At the PBE level, BaCr2Sb2S (space group P4/mmm) (on the lattice of BaTi2Sb2S) shows a magnetization M of 1.18 Bohr magnetons per atom.
According to PET-OMat-S (machine-learned potential), RuCoNi (space group I4mm) (remark: without LO-TO splitting) has a maximum zone-center phonon frequency (no LO-TO splitting) of 253 cm^-1.
According to r2SCAN, half-Heusler HfNiSn (space group F-43m) (remark: without LO-TO splitting) has a maximum zone-center phonon frequency (no LO-TO splitting) of 228 cm^-1.
At the PBE+D3(BJ) level, Mg2ZnCl6 (space group C2/m) (+2% biaxial strain in the (100) plane, other dimensions held) shows a mean distance to the closest neighbouring atom of 2.489 angstrom, a smallest first-neighbour distance of magnesium of 2.499 angstrom and a d_max from Mg to its first coordination shell of 2.518 angstrom.
According to PBE+D3(BJ), Al4SeS3 (space group P3m1) has a formation energy from the elements of -0.85 eV/atom.
According to PET-OMat-S (machine-learned potential), AuCu3-type LaSn3 has a formation energy from the elements of -0.58 eV/atom. In the lab, it shows a formation enthalpy of -253.6 kJ/mol.
According to PBEsol, LuScTaNbO8 (space group P2) (+4.5% biaxial strain in the (010) plane, other dimensions held) has a computed lowest direct bandgap of 3.274 eV.
According to PBE, MnAu (space group R-3m) (remark: not the ground state) has a magnetization M of 2.00 Bohr magnetons per atom.
At the PBE level, Tl2Pb2CrO6 (space group I4/mmm) (on the lattice of Tl2Pb2CuO6) shows a near-Fermi-level density of states (DOS, window half-width ≈ 0.4 eV) of 0.455 states/eV per atom and a spin polarization near the Fermi level of 41.43 %.
According to vdW-DF-cx, NbPI (space group P-6m2) (remark: without LO-TO splitting) has a maximum zone-center phonon frequency (no LO-TO splitting) of 289 cm^-1.
At the PBE level, HfWZr2Si4 (space group Pm) (-3% uniaxial strain along [010], other dimensions held) shows a near-Fermi-level density of states (DOS, window half-width ≈ 0.2 eV) of 0.420 states/eV per atom.
At the GW (G₀W₀@PBE) level, Ga2SeS (space group P21/m) shows a computed lowest direct bandgap of 2.349 eV.
According to PBEsol, SrSi2 (space group P-3m1) has a B_0 of 59 GPa. Measurements on SrSi2 (SrSi2 type, P4332) find a bulk modulus of 50.3 GPa.
At the SevenNet-0 (machine-learned potential) level, Li8TiGeO8 (space group Amm2) shows a minimum optical phonon frequency ω_min at the Γ point (imaginary modes negative) of 104.3 cm^-1.
According to PBE, B2 LaMg (space group Pm-3m) (+0.5% biaxial strain in the (110) plane) has a minimum optical phonon frequency ω_min at the Γ point (imaginary modes negative) of 189.3 cm^-1.
According to PBEsol, a 2D slab of WMoS4 has a computed lowest direct bandgap of 1.709 eV.